With mBJ, we obtain for a V_Si^× center (site 1 of 2) in ordered Ge0.25Si0.75O2 (Cmmm, #65) (24 atoms per supercell) a net spin magnetisation per cell of 4 μ_B and a largest local magnetic moment (spin contribution) of 0.686 μ_B.

With DFT-PBE, we obtain for a V_Ti^× center (6-fold site) in BST50 (P4mm, #99) (40 atoms per supercell) (remark: doubtful: the moment doesn't fit the electron count, so bands are partly filled on this k-mesh) a net spin magnetisation per cell of 2.553 μ_B and a largest local magnetic moment (spin contribution) of 0.335 μ_B.

Calculations on a Pb_Te^× center (site 1 of 2) in Pb3Cd2S3Te2 (Cm, #8) (30 atoms per supercell) with DFT-PBE (remark: doubtful) yield a net spin magnetisation per cell of 0.222 μ_B and a largest local magnetic moment (spin contribution) of 0.124 μ_B.

With DFT-PBE, we obtain for a neutral H interstitial in calcite-type FeBO3 (R-3c) (40-atom cell) (remark: doubtful) a net spin magnetisation per cell of 0.114 μ_B and a largest local magnetic moment (spin contribution) of 3.864 μ_B.

With DFT-PBE, we obtain for a H_i^× center in rutile-type nickel fluoride (24 atoms per supercell) (remark: doubtful) a net spin magnetisation per cell of 0.426 μ_B and a largest local magnetic moment (spin contribution) of 1.608 μ_B.

Calculations on a N_i^× center in GeSiN2O (Cc, #9) (30 atoms per supercell) with DFT-PBE yield a net spin magnetisation per cell of 1 μ_B and a largest local magnetic moment (spin contribution) of 0.326 μ_B.

Calculations on a P_Se center (site 4 of 5) in a sheet of Sn3SSe5 (site fraction 1/15) with DFT-PBEsol (remark: doubtful: the moment doesn't fit the electron count, so bands are partly filled on this k-mesh) yield a net spin magnetisation per cell of 0.545 μ_B and a largest local magnetic moment (spin contribution) of 0.092 μ_B.

Calculations on a V_Mg^× center in MgZn2S3 (P3m1, #156) (24 atoms per supercell) with DFT-PBEsol (remark: doubtful: the moment doesn't fit the electron count, so bands are partly filled on this k-mesh) yield a net spin magnetisation per cell of 1.038 μ_B and a largest local magnetic moment (spin contribution) of 0.168 μ_B.

With DFT-PBEsol, we obtain for a V_Ga^× center (site 4 of 4) in ordered GaSb0.25As0.75 (P3m1, #156) (32 atoms per supercell) (remark: doubtful) a net spin magnetisation per cell of 0.173 μ_B and a largest local magnetic moment (spin contribution) of 0.020 μ_B.

Calculations on Ge substituting for In (site 1 of 3) in ScInN2 (P3m1) (1 in 9) with PBE0 (remark: doubtful) yield a net spin magnetisation per cell of 0.500 μ_B and a largest local magnetic moment (spin contribution) of 0.061 μ_B.

With DFT (LDA), we obtain for a V_Mg^× center (site 1 of 2) in ordered Mg0.6Zn0.4O (R-3m, #166) (40 atoms per supercell) (remark: doubtful: the moment doesn't fit the electron count, so bands are partly filled on this k-mesh) a net spin magnetisation per cell of 0.555 μ_B and a largest local magnetic moment (spin contribution) of 0.125 μ_B.

Calculations on a Ga_Zn center in wurtzite zinc telluride (P63mc, #186) (doped with 5.56% gallium and biaxially strained by +1% in the (0001) plane) with HSE03 yield a net spin magnetisation per cell of 1 μ_B and a largest local magnetic moment (spin contribution) of 0.216 μ_B.

Calculations on O substituting for P in wurtzite AlP (P63mc) (1 in 18) with RPBE (remark: doubtful) yield a net spin magnetisation per cell of 0.272 μ_B and a largest local magnetic moment (spin contribution) of 0.030 μ_B.

Calculations on a V_As^× center (site 1 of 6) in GaAl2As3 (Cm, #8) (36 atoms per supercell) with DFT-r2SCAN (remark: doubtful: the moment doesn't fit the electron count, so bands are partly filled on this k-mesh) yield a net spin magnetisation per cell of 0.533 μ_B and a largest local magnetic moment (spin contribution) of 0.086 μ_B.

With DFT (LDA), we obtain for an Al_Sn center in a sheet of ordered Sn0.5Ge0.5S (12.5% Al-doped) (remark: doubtful) a net spin magnetisation per cell of 0.000 μ_B and a largest local magnetic moment (spin contribution) of 0.000 μ_B.

With DFT-r2SCAN, we obtain for a V_Hg^× center (site 5 of 6) in Hg6Se5Te (P3m1, #156) (36 atoms per supercell) (remark: doubtful: the moment doesn't fit the electron count, so bands are partly filled on this k-mesh) a net spin magnetisation per cell of 0.829 μ_B and a largest local magnetic moment (spin contribution) of 0.073 μ_B.

Calculations on a V_P^× center (site 5 of 5) in In2Ga2AlP5 (Cm, #8) (30 atoms per supercell) with DFT-PBEsol (remark: doubtful) yield a net spin magnetisation per cell of 0.375 μ_B and a largest local magnetic moment (spin contribution) of 0.037 μ_B.

With PBE+D3(BJ), we obtain for a Cd_Al center (site 2 of 3) in ordered Ga0.625Al0.375Se (P3m1, #156) (16.7% Cd-doped) (remark: doubtful) a net spin magnetisation per cell of 0.165 μ_B and a largest local magnetic moment (spin contribution) of 0.035 μ_B.

With PBE+D3(BJ), we obtain for a P_Se center (site 3 of 3) in W3MoSe6Te2 (Pmm2, #25) (site fraction 1/12) (remark: doubtful) a net spin magnetisation per cell of 0.241 μ_B and a largest local magnetic moment (spin contribution) of 0.043 μ_B.

Calculations on an O_F center in InHF2 (P4/mmm, #123) (25% O-doped) with WC yield a net spin magnetisation per cell of 0.991 μ_B and a largest local magnetic moment (spin contribution) of 0.739 μ_B.

With DFT-PBEsol, we obtain for a V_N^× center (site 2 of 8) in ordered Ge0.5Si2.5N4 (Pm, #6) (28 atoms per supercell) a net spin magnetisation per cell of 0.949 μ_B and a largest local magnetic moment (spin contribution) of 0.198 μ_B.

Calculations on a neutral Al vacancy in InGa2AlO6 (R3) (40-atom cell) with DFT (LDA) yield a net spin magnetisation per cell of 3 μ_B and a largest local magnetic moment (spin contribution) of 0.308 μ_B.

With DFT-PBE, we obtain for a neutral Zn vacancy in a sheet of ZnIn2S4 (28-atom cell) (remark: doubtful: the moment doesn't fit the electron count, so bands are partly filled on this k-mesh) a net spin magnetisation per cell of 1.875 μ_B and a largest local magnetic moment (spin contribution) of 0.324 μ_B.

Calculations on a Ge_Al center in α-calcium pentafluoroaluminate (site fraction 1/4) with DFT-PBE yield a net spin magnetisation per cell of 1 μ_B and a largest local magnetic moment (spin contribution) of 0.218 μ_B.